reaction Rh(EtCp)(cod)* → Rh(cyclo[C(CHCH3)CHCHCHCH])(cod)* + H* on Rh(111) precovered with 7.6 O per nm², 1.57 nm² cell, cod: 1,5-cyclooctadiene
functional: r2SCAN+rVV10//rev-vdW-DF2
remark: the same calculation in rev-vdW-DF2 missed its lab check on clean surfaces' barriers; the layer has a lower arrangement that the search missed; the layer rearranges into a higher form than its reference, and a lower one may exist; the search may have missed a lower arrangement of the layer; any barrier to entering the layer is left out; the slab's lower magnetic state isn't used
energy of the transition state relative to the gas-phase reactant: -1.15 eV

reaction MoCp(CO)2(NO)* → Mo(cyclo[CCHCHCHCH])(CO)2(NO)* + H* on Mo(110) precovered with 11.4 O per nm², 1.75 nm² surface supercell
functional: rev-vdW-DF2
remark: this method missed its lab check on clean surfaces' barriers; the layer has a lower arrangement that the search missed; the layer rearranges into a higher form than its reference, and a lower one may exist
energy of the transition state relative to the gas-phase reactant: -1.65 eV
energy of the transition state less that on the clean surface, both relative to the gas: 2.49 eV

reaction chd* → cyclo[CH2CHCHCHCHCH]* + H* on Ru(0001) precovered with 1.3 dmpd per nm², 1.59 nm² cell, chd: 1,3-cyclohexadiene, dmpd: 2,4-dimethylpentadienyl
functional: rev-vdW-DF2
remark: this method missed its lab check on clean surfaces' barriers; any barrier to entering the layer is left out
energy of the transition state relative to the gas-phase reactant: -1.98 eV

the reaction RuCl2(CO)3* → RuCl2(CO)2* + CO* on Al-terminated RuAl(100) precovered with 3.7 C2H5 per nm², 1.07 nm² cell
functional: optB88-vdW//rev-vdW-DF2
remark: the same calculation in rev-vdW-DF2 missed its lab check on clean surfaces' barriers
energy of the transition state relative to the gas-phase reactant: -2.70 eV

splitting of surface-bound MoOCl4 into adsorbed MoCl4 and one oxygen adatom on the silicon-terminated (112) face of tetragonal MoSi2 precovered with 7.3 hydrogen atoms per square nanometer, 1.24 nm² surface supercell
functional: r2SCAN+rVV10//rev-vdW-DF2
remark: the same calculation in rev-vdW-DF2 missed its lab check on clean surfaces' barriers; the barrier may be too high, as the path starts above the reactants' lowest state; the surface itself rearranges; the layer rearranges into a higher form than its reference, and a lower one may exist; any barrier to entering the layer is left out
energy of the transition state relative to the gas-phase reactant: -1.54 eV

the reaction Cu(hfac)(cod)* → Cu(CF3C(O)CC(CF3)O)(cod)* + H* on Al-terminated θ-CuAl2(001) precovered with 1.6 hfac per nm², 1.83 nm² cell, cod: 1,5-cyclooctadiene, hfac: hexafluoroacetylacetonate
functional: optB88-vdW//rev-vdW-DF2
remark: the same calculation in rev-vdW-DF2 missed its lab check on clean surfaces' barriers; the surface itself rearranges; the layer rearranges into a higher form than its reference, and a lower one may exist
energy of the transition state relative to the gas-phase reactant: -0.80 eV

reaction Ir(EtCp)(cod)* → Ir(cyclo[CCH2CH2CHCHCH2CH2CH])(EtCp)* + H* on Ir(211) precovered with 1.1 (EtCp) per nm², 1.82 nm² cell, cod: 1,5-cyclooctadiene
functional: r2SCAN+rVV10//rev-vdW-DF2
remark: the same calculation in rev-vdW-DF2 missed its lab check on clean surfaces' barriers; the barrier may be far too high, as the path may not begin at the reactant's lowest pose; the layer rearranges into a higher form than its reference, and a lower one may exist; the search may have missed a lower arrangement of the layer; any barrier to entering the layer is left out
energy of the transition state relative to the gas-phase reactant: -3.69 eV